Computed values

r2SCAN run on WRe2Os2C (P-6m2) finished: atomic volume = 13 Å^3/atom
r²SCAN+U run on CuNi2CrO6 (R3) finished: ΔEf = -1.2 eV per atom
r2SCAN run on triclinic BaBiSnF7 (P-1) finished: atomic volume = 16 Å^3/atom
derived from G₀W₀@HSE06 run on Cd4ZnS5 (R3m) finished: ΔEg (G₀W₀ − HSE06) = 0.49 eV
r2SCAN run on Au2GeMoO6 (C2/m) finished: magnetization M = 0.0 Bohr magnetons per atom
r2SCAN run on La3MoO6 (P-1) finished: calculated density = 5.90 g/cc, atomisation energy per atom = 6.56 eV per atom
r2SCAN run on monoclinic Zn3Fe2SiS8 (P21) finished: calculated density = 3.39 g/cc, formation energy ΔEcp relative to the most competing phases = 46 meV/atom, atomisation energy per atom = 3.74 eV per atom
r²SCAN+rVV10 run on Zr2OSe3 (Pnma) finished: ΔEf = -2.1 eV per atom
r2SCAN run on trigonal Mg3Co2Ru (P-3m1) finished: magnetization M = 0.0 Bohr magnetons per atom
r2SCAN run on MnFe2N3 (Imm2) finished: maximum on-site magnetic moment = 3.08 Bohr magnetons, magnetization = 0.00 T, absolute value of the spin polarization at EF = 0.00 %, ferromagnetic stabilization energy relative to the lowest competing magnetic order = -220 meV per magnetic atom
r2SCAN run on (110) cubic KWO3 surface (Pm-3m) finished: WF = 3.5 eV
r²SCAN+rVV10 run on monoclinic PdGaS3 (C2/m) finished: ΔEf = -0.5 eV per atom
r²SCAN+U run on BiCu3Fe4O12 (Im-3), (100) surface finished: surface energy γ = 1.1 J/m²
r²SCAN+rVV10 run on triclinic K3Mn5Al2Ge2O18 (P1) finished: atomic volume = 13 Å^3/atom
r2SCAN run on (100) orthorhombic MgPt3O4 surface (Cmmm) finished: surface energy γ = 1.5 J/m²
r²SCAN+rVV10 run on Ge3Se4 (Pm) finished: ΔEf = -0.2 eV per atom
r²SCAN+rVV10 run on monoclinic Ga2RuOS2 (P21) finished: ΔEf = -0.9 eV per atom
r²SCAN+U run on orthorhombic Mg2FeAlMo2O8 (Pmma) finished: calculated density = 4.86 g/cc
r2SCAN run on trigonal Mg8VO9 (P-31m) finished: energy gain ΔE of the spin-spiral (SS) state vs. the lowest collinear state = 0.0 meV per magnetic atom, canting angle from collinear alignment of the spin spiral's closest spins that rotate relative to each other = 0.00 °, turn angle per unit length of the magnetic spiral = 0 ° per nm
r2SCAN run on orthorhombic VMn2GeC (Cmcm) finished: magnetization M = 1.0 Bohr magnetons per atom
r²SCAN+rVV10 run on triclinic YBiIrO5 (P-1) finished: atomic volume = 13 Å^3/atom
r²SCAN+rVV10 run on In5As4P (C2) finished: magnetization M = 0.0 Bohr magnetons per atom
r²SCAN+rVV10 run on trigonal ScAlNb2Te6 (P-3m1) finished: calculated density = 6.03 g/cc, formation energy ΔEcp relative to the most competing phases = 36 meV/atom, atomisation energy per atom = 4.40 eV per atom, total DOS at the Fermi energy = 0.21 per eV per atom
HSE06 run on cubic Li2CaMgAs2 (F-43m) finished: ΔEf = -0.9 eV per atom
r²SCAN+rVV10 run on CsNaPdTe2 (Cmc21) finished: bulk modulus B0 = 20 GPa
r2SCAN run on monoclinic SrV3NSe4 (Pm) finished: ΔEf = -1.2 eV per atom
r2SCAN run on Cs3PrN2 (P-421m) (remark: 4f moments left out; the magnetic order is undecided) finished: maximum on-site magnetic moment = 0.15 Bohr magnetons, magnetization = 0.01 T, absolute value of the spin polarization at EF = 20 %
r2SCAN run on triclinic Zr4Sb2O13 (P1) finished: modulus of elasticity in shear = 71 GPa, E = 184 GPa
r2SCAN run on LiBaAs (P-6m2), (20-21) surface (remark: may be polar) finished: surface energy γ = 0.6 J/m²
derived from DFT (r²SCAN) run on BaAu2GeS4 (C2221), start: r²SCAN finished: r²SCAN bandgap before the G₀W₀ correction = 1.26 eV
r²SCAN+U run on infinite-layer SrFeO2 (P4/mmm) finished: modulus of elasticity in shear = 68 GPa, E = 170 GPa
r2SCAN run on cubic Ti2FeAl (F-43m) finished: magnetization M = 0.2 Bohr magnetons per atom